DFT results

Calculations on BaPtSn in P2₁3 with r2SCAN yield an energy of formation of -0.96 eV/atom.
With HSE06, we obtain for AgAl₈O₄₈Y₂₃ in Pm a calculated band gap of 2.62 eV.
Calculations on Li11Ti5O16 in P-1 with r2SCAN yield a net moment of 0.00 μB/atom.
With HSE06, we obtain for InS₂Y in C2/m a calculated least direct gap of 1.36 eV.
With r2SCAN, we obtain for HoIr in Pm3̄m (remark: 4f moments left out; the magnetic order is undecided) a largest atomic moment of 0.19 μB, a magnetisation of 0.00 T, a size of the spin polarisation at Fermi level of 0.00 % and a lead of parallel spins over the best other order of -3 meV per magnetic atom.
With r2SCAN, we obtain for CoIr₂ in Immm a net moment of 0.54 μB/atom.
With r²SCAN+U, we obtain for MoO₃Sc in R3c a density of 5.27 g/cm³ and an energy above competing phases of 28 meV/atom.
Calculations on Ge₇HfSe₁₆ in P4̄ with r²SCAN+rVV10 yield an energy of formation of -0.39 eV/atom.
Calculations on a (230) slab of Al₂GeMgP₄ in Pmn2₁ with r2SCAN yield a surface energy of 0.85 J/m2.
With r²SCAN+rVV10, we obtain for In7Te8Cl5 in P1 a net moment of 0.00 μB/atom.
With LDA, we obtain for a neutral vacant In site (Va_{In}) in In₂N₇Ti₈ in P6̄m2 a change of the net moment by a vacancy of 0.00 μB.
Calculations on MnO₁₆SnTi₆ in Cmm2 with r²SCAN+U yield a largest atomic moment of 2.61 μB, a magnetisation of 0.00 T and a lead of parallel spins over the best other order of -4 meV per magnetic atom.